{"formula": "polar orthorhombic (Pca21) ZrO2 with Si on 3.12% of the cation sites and Sn on 3.12% of the cation sites", "case": "stress-free, one quasi-random Zr30SiSnO64 cell, single domain, axis 1 the long one and 3 along the polarization as counted from fluorite", "xc": "DFT (PBEsol)", "remark": "not checked against measurements", "second-order elastic constant C11 [GPa]": 299, "second-order elastic constant C22 [GPa]": 347, "second-order elastic constant C33 [GPa]": 355, "second-order elastic constant C23 [GPa]": 118, "second-order elastic constant C13 [GPa]": 89, "second-order elastic constant C12 [GPa]": 111}
{"formula": "amorphous indium gallium zinc oxide with an atomic ratio of In:Ga:Zn = 2:1:2", "case": "O atom (of a hydroxyl; neighbours In at 2.07 Å (which has 6 O), In at 2.17 Å (5 O); H at 0.979 Å; 0.98 Å from the defect) at interstitial H (charge +1; as a hydroxyl; nearest metals In at 2.5 Å, In at 2.5 Å, In at 2.7 Å, Zn at 3.0 Å and In at 3.3 Å)", "xc": "HSE06 on r²SCAN geometries", "remark": "such values missed their lab check; a learned potential made the glass", "C_Q (e²qQ/h) of ¹⁷O [MHz]": -5.52, "quadrupolar asymmetry": 0.64}
{"formula": "tetragonal intermetallic Ru2Al3", "sg": "I4/mmm", "case": "vacancy-mediated migration of Pt, Ru sublattice, paired with V_Ru, rich limits at the elemental references or the onset of spontaneous vacancy formation, other compounds not considered", "xc": "DFT (r2SCAN)", "remark": "this method missed its lab check; an upper bound; diffusion in real samples may be far faster", "Ru-rich activation energy for diffusion via equilibrium vacancies [eV]": 5.85, "Al-rich activation energy for diffusion via equilibrium vacancies [eV]": 3.94}
{"formula": "rutile TiO2 with 1 Lu for Ti and 1 interstitial H in 16 formula units", "case": "lowest arrangement found, stress-free, space group P1, the ideal rutile cell's axes a ≤ b", "xc": "DFT (PBEsol)", "remark": "the same calculation in r2SCAN+rVV10 missed its lab check; the rutile cell can't hold a distortion that may lower it; the cell is polar, so this may be a frozen ferroelectric's response; undoped rutile TiO2 comes out much too soft", "soft-mode frequency (E ∥ a) [cm⁻¹]": 49, "soft-mode frequency along the b axis [cm⁻¹]": 56, "soft-mode frequency (E ∥ c) [cm⁻¹]": 62, "soft-mode fraction of the ionic dielectric constant along a": 0.13, "proportion of the ionic dielectric response along b arising from the soft phonon": 0.20, "relative weight of the soft mode in the phonon part of the permittivity (E ∥ c)": 0.15}
{"formula": "amorphous indium gallium zinc oxide with an atomic ratio of In:Ga:Zn = 10:1:1", "case": "Zn atom (bonded to 4 O and 1 H; to 4 O without the defect; 2.19 Å from the defect) at interstitial H (charge -1; as H on metal; nearest metals In at 1.7 Å, Zn at 2.2 Å, Ga at 3.0 Å, In at 3.1 Å and In at 3.5 Å)", "xc": "DFT (r2SCAN)", "remark": "such values missed their lab check; a learned potential made the glass; usually not the lowest form at this charge; includes a lasting rearrangement of the glass", "nuclear quadrupole coupling constant C_Q of ⁶⁷Zn [MHz]": -16.7, "quadrupolar asymmetry": 0.82}
{"formula": "otherwise H-passivated Si(110) surface", "case": "reaction CH3* + H* → CH4(g) (recombinative desorption) at two top atoms that face each other across a trough (Si-CH3 and Ge-H), periodic cell with a 1.25 nm² cross section", "xc": "HSE06-D3(BJ)//r²SCAN+rVV10", "remark": "its k-points omit Γ, so the gap may be too wide", "computed thin-slab Eg including surface states prior to reaction [eV]": 2.50, "energy of the slab's highest occupied state with respect to vacuum prior to reaction [eV]": -5.41, "vacuum-aligned lowest empty level of the slab before the surface reaction [eV]": -2.92, "computed gap between the highest occupied and lowest unoccupied levels of the thin slab at the transition state (surface states included) [eV]": 1.87, "computed thin-slab band gap including surface states after the reaction and removal of any gaseous product [eV]": 1.42, "vacuum-referenced highest occupied level of the reacted slab once any volatile product has desorbed [eV]": -5.24}
{"formula": "cubic tungsten mononitride (WN)", "sg": "Pm-3m", "case": "Zr-on-W substitution", "xc": "optB86b-vdW on r²SCAN geometries", "remark": "not checked against measurements", "defect formation energy of dissolved Zr, chemical potentials fixed by bulk Zr and bulk W [eV]": -0.81}
{"formula": "planar-constrained hexagonal h-GaN with 8.33% of the cations replaced by Mg and 8.33% by Zr", "case": "pinned to the wurtzite polymorph's (0001) surface mesh, biaxial in-plane strain of +2%, cation disorder from a single Ga40Mg4Zr4N48 SQS", "xc": "r²SCAN+rVV10", "mean net Bader charge of Ga [e]": 1.69, "mean net Bader charge of Mg [e]": 1.71, "mean net Bader charge of Zr [e]": 2.32, "mean net Bader charge of N [e]": -1.75}
{"formula": "amorphous InGaZnO4 of low density (5.24 g/cm³)", "case": "O atom (bonded to 2 In and 1 Zn; 3.86 Å from the defect) at an O vacancy (charge +2; the missing O was bonded to 1 In, 1 Ga and 1 Zn; nearest metals Ga at 2.4 Å, In at 2.5 Å, Zn at 2.6 Å, Ga at 2.8 Å and Zn at 3.3 Å)", "xc": "DFT (r2SCAN)", "remark": "such values missed their lab check; a learned potential made the glass", "C_Q (e²qQ/h) of ¹⁷O [MHz]": 5.71, "quadrupolar asymmetry": 0.17}
{"formula": "cubic dysprosia (Dy2O3)", "sg": "Ia-3", "case": "La-on-Dy substitution, site 8a, first coordination shell 6 × O, average site–O distance 2.28 Å", "xc": "hybrid DFT (HSE06)", "remark": "a further charge may be stable", "max. stable charge state q [e]": 0.00, "lowest stable defect charge state [e]": -1}
{"formula": "amorphous Ga2O3", "case": "13 O atoms (those within 4 Å of the defect) at an O vacancy (charge 0; the missing O was bonded to 4 Ga; nearest metals Ga at 1.2 Å, Ga at 1.7 Å, Ga at 2.2 Å, Ga at 2.5 Å and Ga at 3.5 Å)", "xc": "DFT (r2SCAN)", "remark": "not checked against measurements; a learned potential made the glass", "site-averaged initial-state O 1s CLBE shift relative to the same sites without the defect [eV]": 0.09}
{"formula": "the aqueous cleavage of the Si-Si bond of SiH3-SiH3 (a cluster model of silicon) by F⁻", "case": "4 further explicit waters, etchant at 1 mol/L, associative path", "xc": "ωB97M-V/SMD//B3LYP-D4", "remark": "this method missed its lab check; no saddle was found, so a constrained structure stands in for it", "free energy of the Si–Si cleavage transition state TS2 at 25 °C relative to the reactants at infinite separation [kJ mol⁻¹]": 78.3, "ΔG‡ for Si-O bond formation via TS3 measured from the separated reactants at 25 °C [kJ mol⁻¹]": 82.0}
{"formula": "initially bare Al(111), then modified (added Cl: 10.9 per nm²)", "case": "recoil ejection of AlCl2 from the surface, kick along the outward normal to the group AlCl2 as a whole, which has 2 Al-Cl bonds to the surface and whose Al lies 1.96 Å below the highest atom, 0.83 nm² cell at 0 K, one trajectory after a recoil of 3.154 eV, the departing fragment being the kicked atoms with any ligands that hung on them, less any that have broken away", "xc": "r²SCAN molecular dynamics", "sum of the atomic-sphere magnetic moments of the departing fragment at 666.4 fs [μ_B]": 0.00}
{"formula": "reaction Ru(hfac)2(CO)2* → Ru(hfac)(CO)2* + hfac* on Ru(0001) precovered with 5.0 O per nm²", "case": "1.59 nm² cell, hfac: hexafluoroacetylacetonate", "xc": "RPBE//rev-vdW-DF2", "remark": "the barrier may be too high, as the path starts above the reactants' lowest state; DFT didn't follow the whole path; the reactant is unbound in this method, so this means little", "transition-state energy relative to the adsorbed reactant [eV]": 1.02}
{"formula": "H/Si(100)-(2×1) with H-Si-Si-H dimers", "case": "etch step (*Si)2(*SiH)SiH + H(g) → (*Si)2SiH2 + *SiH• (H• breaking the Si-Si dimer bond; biaxially strained by +2%), periodic slab with a lateral area of 1.23 nm²", "xc": "r²SCAN+rVV10", "outward dipole moment of the cell with the products adsorbed, relative to the unreacted surface [e Å]": 0.00}
{"formula": "the aqueous cleavage of the Si-O bond of SiF-O at a corner of the prism Si6O9, on the edge between its two triangles, whose other corners bear H (a cluster model of SiO2) by HF", "case": "3 further explicit waters, etchant at 1 mol/L, associative path", "xc": "r²SCAN-D4/SMD//B3LYP-D4", "remark": "this method missed its lab check", "Gibbs free energy of association of the separated reactants into the reactant complex at 25 °C [kJ mol⁻¹]": 24.0, "free energy of TS1 (Si–F formation with H transfer) relative to the isolated reactants at 25 °C [kJ mol⁻¹]": 42.7, "ΔG of the first intermediate (adduct) vs. separated reactants at 25 °C [kJ mol⁻¹]": 24.2, "ΔG of TS2 vs. separated reactants (Si–O formation, 25 °C) [kJ mol⁻¹]": 46.2, "relative free energy at 25 °C of the adduct formed as the second intermediate, with the sum of the isolated reactants set to zero [kJ mol⁻¹]": 43.3, "Gibbs free energy of the third intermediate (adduct) relative to the separated reactants at 25 °C [kJ mol⁻¹]": 37.6}
{"formula": "a-Ga-Zn-O (cation ratio Ga:Zn = 1:1)", "case": "O atom (neighbours Ga at 1.97 Å (which has 4 O), Zn at 1.97 Å (4 O), Ga at 1.98 Å (4 O), Zn at 2.13 Å (4 O); 2.61 Å from the defect) at an O vacancy holding two H (charge 0; as two H on metals; the missing O was bonded to 2 Ga and 1 Zn; nearest metals Ga at 1.8 Å, Zn at 2.0 Å, Zn at 3.0 Å, Zn at 3.1 Å and Ga at 3.2 Å)", "xc": "LAK on r²SCAN geometries", "remark": "such values missed their lab check; a learned potential made the glass; includes a lasting rearrangement of the glass", "C_Q (e²qQ/h) of ¹⁷O [MHz]": 5.21, "quadrupolar asymmetry": 0.87}
{"formula": "La-doped HfO2/SiO2 bilayer on the Si(001) substrate", "case": "Si atom (bonded to 1 F at 1.60 Å, 1 O at 1.64 Å and 2 Si at 2.33 Å; bonded to the added F; 0.6 Å into the Si from the Si/SiO2 interface at the channel's upper face) at a Si dangling bond (backed by two Si and one O) with added F (charge 0; 0.1 Å into the amorphous SiO2 from the Si/SiO2 interface at the channel's upper face) in a stack", "xc": "r²SCAN ΔSCF on HSE06 geometries", "remark": "atoms' shifts narrowly missed their lab check; one small model of the interface; the frozen core made Si's shifts 12% too large in test molecules", "Si 2p binding energy shift with respect to the average in the interior of defect-free silicon [eV]": 2.01}
{"formula": "reaction Ti(N(CH3)2)3(Cp)* → Ti(CH3NCH2)(N(CH3)2)2(Cp)* + H* on Si-terminated C54-TiSi2(111) precovered with 4.4 I per nm²", "case": "simulation cell of 1.82 nm² in the surface plane", "xc": "rev-vdW-DF2", "remark": "this method missed its lab check on clean surfaces' barriers; it binds differently on the clean surface", "transition-state destabilization relative to the clean surface, both energies referenced to the gas (positive = less stable) [eV]": 0.24}
{"formula": "aluminum nitride (AlN)", "case": "O-on-N substitution adjacent to a Ti-on-Al substitution, charge -1, spin 3/2, about C1 symmetry, nucleus: Ti with 3 N at 2.06 to 2.21 Å and 1 O at 2.16 Å, part of the defect and with the most spin", "xc": "r²SCAN on HSE06 geometries", "remark": "not checked against measurements", "⁴⁷Ti quadrupolar coupling constant [MHz]": -26.3}
{"formula": "amorphous In-Ga-Zn oxide (In:Ga:Zn = 2:1:3)", "case": "O atom (bonded to 2 In, 1 Ga and 1 Zn; to 2 In, 1 Ga and 2 Zn without the defect; 2.77 Å from the defect) at an O vacancy holding one H (charge -1; as H on metal; the missing O was bonded to 1 In and 2 Zn; nearest metals Zn at 1.2 Å, In at 1.8 Å, Zn at 2.0 Å, Zn at 3.2 Å and Zn at 3.3 Å)", "xc": "HSE06 on r²SCAN geometries", "remark": "such values missed their lab check; a learned potential made the glass; it may ionize in a larger cell; metals trap two of the electrons, and in HSE06 such forms are almost never as stable as charge +1", "C_Q (e²qQ/h) of ¹⁷O [MHz]": -1.31}
{"formula": "a single W adatom on Cu(111) under 3% of biaxial compression", "xc": "DFT (PBEsol)", "remark": "the same calculation in r2SCAN+rVV10 missed its lab check on metal adatoms", "adsorption energy relative to the free atom (negative = bound) [eV]": -3.547}
{"formula": "Mo3Al", "sg": "Pm-3n", "case": "Mo migration by the vacancy mechanism, self-diffusion, rich limits set by the pure elements or spontaneous vacancies, ignoring other compounds", "xc": "DFT (r2SCAN)", "remark": "this method missed its lab check; an upper bound; diffusion in real samples may be far faster", "Mo-rich activation energy for diffusion via equilibrium vacancies [eV]": 6.89, "Al-rich activation energy for diffusion via equilibrium vacancies [eV]": 6.54}
{"formula": "aluminum vacancy near the Al2O3/Al0.25Ga0.75N(0001) interface", "case": "6.0 Å into Al0.25Ga0.75N from interface 1, Ga-polarity (0001) face of Al0.25Ga0.75N touching Al2O3, 4 bonds to N", "xc": "hybrid DFT (HSE06)", "remark": "one site in one model; the defect moves or rebonds away from this site; this method missed its lab check", "+4/+3 trap level above the Al0.25Ga0.75N valence band edge [eV]": 0.16, "depth of the (+4/+3) level below the Al0.25Ga0.75N conduction band minimum [eV]": 3.55, "(+4/+3) charge transition level above the a-Al2O3 VBM [eV]": 0.37, "CTL (+4/+3) depth below the a-Al2O3 CBM [eV]": 5.07, "+3/0 trap level above the Al0.25Ga0.75N valence band edge [eV]": 1.09, "depth of the (+3/0) level below the Al0.25Ga0.75N conduction band minimum [eV]": 2.62}